Simulation summary

## amorphous InGaZnO4, In atom (neighbours O at 2.09, 2.10, 2.14, 2.15 and 2.20 Å; nearest metal In at 3.23 Å; 2.67 Å from the defect) at interstitial H (charge 0; as H on metal; nearest metals Zn at 1.9 Å, In at 2.7 Å, Ga at 2.9 Å, Ga at 3.2 Å and In at 3.2 Å)
LAK on r2SCAN geometries results
remark: a learned potential made the glass; the structure isn't a minimum in HSE06; this form is never the stable one in HSE06
integrated s spin density within the atom's PAW sphere: -0.003 electrons
on-site p spin magnetisation within the PAW radius: -0.002 electrons
spin-up minus spin-down d occupation in the atom's PAW sphere: 0.003 electrons

## amorphous multicomponent oxide with In, Ga and Zn cations in a mole ratio of 5:1:6, In atom (neighbours O at 2.08, 2.11, 2.14, 2.17 and 2.20 Å; nearest metal Zn at 3.06 Å; 4.86 Å from the defect) at an O vacancy holding one H (charge 0; as H on metal; the missing O was bonded to 2 In and 2 Zn; nearest metals In at 2.0 Å, Zn at 2.0 Å, In at 2.2 Å, Zn at 2.7 Å and Ga at 3.6 Å)
HSE06 on r2SCAN geometries results
remark: a learned potential made the glass; this form is never the stable one in HSE06
integrated s spin density within the atom's PAW sphere: 0.001 electrons
on-site p spin magnetisation within the PAW radius: 0.001 electrons
spin-up minus spin-down d occupation in the atom's PAW sphere: 0.000 electrons

## amorphous In-Ga-Zn oxide (In:Ga:Zn = 1:4:1), Ga atom (neighbours O at 1.87, 1.88, 1.91 and 1.93 Å; nearest metal In at 2.76 Å; 2.37 Å from the defect) at an O vacancy (charge +1; the missing O was bonded to 1 In, 2 Ga and 1 Zn; nearest metals In at 2.1 Å, Ga at 2.4 Å, Zn at 2.6 Å, Ga at 2.8 Å and Zn at 3.2 Å)
LAK on r2SCAN geometries results
remark: a learned potential made the glass; this form is never the stable one in HSE06
integrated s spin density within the atom's PAW sphere: 0.017 electrons
on-site p spin magnetisation within the PAW radius: 0.021 electrons
spin-up minus spin-down d occupation in the atom's PAW sphere: 0.013 electrons

## amorphous In-Zn oxide (In:Zn = 1:2), O atom (neighbours Zn at 1.90 Å (which has 4 O), Zn at 1.95 Å (4 O), In at 2.08 Å (4 O); 2.97 Å from the defect) at an O vacancy (charge +1; the missing O was bonded to 1 In and 2 Zn; nearest metals Zn at 1.9 Å, In at 2.0 Å, Zn at 2.9 Å, Zn at 3.3 Å and Zn at 3.4 Å)
LAK on r2SCAN geometries results
remark: a learned potential made the glass; it may ionize in a larger cell; this form is never the stable one in HSE06
integrated s spin density within the atom's PAW sphere: 0.012 electrons
on-site p spin magnetisation within the PAW radius: 0.085 electrons

## amorphous oxide of Ga and Zn in the atomic ratio 2:1, Ga atom (neighbours O at 1.82, 1.84, 1.84 and 1.86 Å; nearest metal Zn at 3.19 Å; 4.67 Å from the defect) at an O vacancy (charge +1; the missing O was bonded to 2 Ga and 1 Zn; nearest metals Ga at 1.9 Å, Zn at 2.0 Å, Ga at 2.2 Å, Ga at 3.2 Å and Ga at 3.5 Å)
LAK on r2SCAN geometries results
remark: a learned potential made the glass; this form is never the stable one in HSE06
integrated s spin density within the atom's PAW sphere: 0.002 electrons
on-site p spin magnetisation within the PAW radius: 0.002 electrons
spin-up minus spin-down d occupation in the atom's PAW sphere: 0.001 electrons

## amorphous multicomponent oxide with In, Ga and Zn cations in a mole ratio of 2:3:1, Zn atom (neighbours O at 1.99, 2.01, 2.03 and 2.10 Å; H at 1.86 Å; nearest metal Ga at 2.81 Å; 1.86 Å from the defect) at interstitial H (charge 0; as H on metal; nearest metals Zn at 1.9 Å, Zn at 1.9 Å, In at 2.8 Å, In at 3.0 Å and Ga at 3.2 Å)
DFT-r2SCAN results
remark: a learned potential made the glass; this form is never the stable one in HSE06
integrated s spin density within the atom's PAW sphere: -0.006 electrons
on-site p spin magnetisation within the PAW radius: 0.009 electrons
spin-up minus spin-down d occupation in the atom's PAW sphere: 0.057 electrons

## amorphous oxide of In and Zn in the atomic ratio 1:5, O atom (neighbours In at 2.18 Å (which has 6 O), Zn at 2.18 Å (4 O), Zn at 2.20 Å (5 O), In at 2.31 Å (5 O), In at 2.34 Å (6 O); H at 2.30 Å; 2.3 Å from the defect) at interstitial H (charge 0; as H on metal; nearest metals Zn at 1.7 Å, Zn at 2.2 Å, Zn at 2.6 Å, In at 2.6 Å and Zn at 2.6 Å)
LAK on r2SCAN geometries results
remark: a learned potential made the glass; this form is never the stable one in HSE06
integrated s spin density within the atom's PAW sphere: 0.006 electrons
on-site p spin magnetisation within the PAW radius: 0.126 electrons

## amorphous multicomponent oxide with In, Ga and Zn cations in a mole ratio of 1:1:4, In atom (neighbours O at 2.13, 2.14, 2.18, 2.25, 2.30 and 2.64 Å; nearest metal Zn at 2.88 Å; 4.76 Å from the defect) at an O vacancy (charge +1; the missing O was bonded to 1 Ga and 2 Zn; nearest metals Zn at 1.8 Å, Ga at 1.9 Å, Zn at 2.3 Å, Zn at 3.5 Å and Zn at 3.6 Å)
HSE06 on r2SCAN geometries results
remark: a learned potential made the glass; this form is never the stable one in HSE06
integrated s spin density within the atom's PAW sphere: 0.001 electrons
on-site p spin magnetisation within the PAW radius: 0.000 electrons
spin-up minus spin-down d occupation in the atom's PAW sphere: 0.000 electrons

## amorphous oxide of In and Ga in the atomic ratio 1:1, O atom (neighbours Ga at 1.86 Å (which has 4 O), In at 2.15 Å (5 O), In at 2.18 Å (4 O); 3.04 Å from the defect) at an O vacancy (charge +1; the missing O was bonded to 2 In and 1 Ga; nearest metals Ga at 1.7 Å, In at 1.9 Å, In at 2.7 Å, Ga at 3.1 Å and Ga at 3.2 Å)
DFT-r2SCAN results
remark: a learned potential made the glass; this form is never the stable one in HSE06
integrated s spin density within the atom's PAW sphere: 0.008 electrons
on-site p spin magnetisation within the PAW radius: 0.087 electrons

## amorphous multicomponent oxide with In, Ga and Zn cations in a mole ratio of 1:3:6, O atom (neighbours Zn at 1.90 Å (which has 3 O), Ga at 1.92 Å (4 O), Zn at 2.02 Å (4 O); 2.32 Å from the defect) at an O vacancy (charge +1; the missing O was bonded to 1 Ga and 3 Zn; nearest metals Ga at 1.6 Å, Zn at 2.0 Å, Zn at 2.0 Å, Zn at 2.6 Å and Zn at 3.5 Å)
DFT-r2SCAN results
remark: a learned potential made the glass; this form is never the stable one in HSE06
integrated s spin density within the atom's PAW sphere: 0.006 electrons
on-site p spin magnetisation within the PAW radius: 0.055 electrons

## amorphous oxide of In and Ga in the atomic ratio 1:2, O atom (neighbours Ga at 1.83 Å (which has 4 O), Ga at 1.90 Å (3 O), Ga at 1.94 Å (5 O); 2.32 Å from the defect) at an O vacancy holding two H (charge +1; as H2; the missing O was bonded to 4 Ga; nearest metals Ga at 1.9 Å, Ga at 2.2 Å, Ga at 2.3 Å, Ga at 2.3 Å and Ga at 3.3 Å)
DFT-r2SCAN results
remark: a learned potential made the glass; this form is never the stable one in HSE06
integrated s spin density within the atom's PAW sphere: 0.004 electrons
on-site p spin magnetisation within the PAW radius: 0.054 electrons

## amorphous In-Ga-Zn oxide (In:Ga:Zn = 1:1:2), O atom (neighbours Zn at 2.01 Å (which has 4 O), In at 2.08 Å (4 O), In at 2.19 Å (6 O), In at 2.20 Å (6 O); 4.0 Å from the defect) at an O vacancy holding one H (charge 0; as H on metal; the missing O was bonded to 1 In and 2 Zn; nearest metals Zn at 1.8 Å, Zn at 2.2 Å, Zn at 2.8 Å, In at 3.0 Å and Zn at 3.3 Å)
LAK on r2SCAN geometries results
remark: a learned potential made the glass; it may ionize in a larger cell; this form is never the stable one in HSE06
integrated s spin density within the atom's PAW sphere: 0.009 electrons
on-site p spin magnetisation within the PAW radius: 0.056 electrons

## amorphous multicomponent oxide with In, Ga and Zn cations in a mole ratio of 4:2:3, In atom (neighbours O at 2.06, 2.13, 2.20, 2.26 and 2.33 Å; nearest metal Zn at 3.05 Å; 2.18 Å from the defect) with the most spin in its sphere at an O vacancy (charge +1; the missing O was bonded to 4 In; nearest metals In at 2.2 Å, In at 2.3 Å, In at 2.4 Å, In at 2.5 Å and In at 3.2 Å)
HSE06 on r2SCAN geometries results
remark: a learned potential made the glass; it may ionize in a larger cell; this form is never the stable one in HSE06
integrated s spin density within the atom's PAW sphere: 0.049 electrons
on-site p spin magnetisation within the PAW radius: 0.020 electrons
spin-up minus spin-down d occupation in the atom's PAW sphere: 0.005 electrons

## amorphous Ga-Zn oxide (Ga:Zn = 1:1), O atom (neighbours Ga at 1.92 Å (which has 4 O), Ga at 1.96 Å (3 O), Zn at 1.97 Å (4 O), Zn at 2.07 Å (4 O); 3.31 Å from the defect) at an O vacancy (charge +1; the missing O was bonded to 2 Ga and 1 Zn; nearest metals Ga at 1.9 Å, Zn at 1.9 Å, Ga at 2.5 Å, Zn at 3.0 Å and Ga at 3.4 Å)
LAK on r2SCAN geometries results
remark: a learned potential made the glass; this form is never the stable one in HSE06
integrated s spin density within the atom's PAW sphere: 0.006 electrons
on-site p spin magnetisation within the PAW radius: 0.055 electrons

## amorphous oxide of In and Zn in the atomic ratio 1:3, Zn atom (neighbours O at 1.89, 1.90 and 1.95 Å; H at 1.74 Å; nearest metal Zn at 2.70 Å; 1.74 Å from the defect) at interstitial H (charge 0; as H on metal; nearest metals Zn at 1.7 Å, Zn at 1.9 Å, In at 2.1 Å, In at 2.7 Å and Zn at 3.1 Å)
LAK on r2SCAN geometries results
remark: a learned potential made the glass; the structure isn't a minimum in HSE06; this form is never the stable one in HSE06
integrated s spin density within the atom's PAW sphere: -0.007 electrons
on-site p spin magnetisation within the PAW radius: 0.014 electrons
spin-up minus spin-down d occupation in the atom's PAW sphere: 0.046 electrons

## amorphous multicomponent oxide with In, Ga and Zn cations in a mole ratio of 3:1:1, In atom (neighbours O at 2.05, 2.10, 2.15, 2.22 and 2.22 Å; nearest metal Ga at 3.15 Å; 4.66 Å from the defect) at an O vacancy (charge +1; the missing O was bonded to 4 In; nearest metals In at 2.1 Å, In at 2.2 Å, In at 2.5 Å, In at 2.6 Å and In at 3.6 Å)
LAK on r2SCAN geometries results
remark: a learned potential made the glass; the structure isn't a minimum in HSE06; this form is never the stable one in HSE06
integrated s spin density within the atom's PAW sphere: 0.004 electrons
on-site p spin magnetisation within the PAW radius: 0.005 electrons
spin-up minus spin-down d occupation in the atom's PAW sphere: 0.001 electrons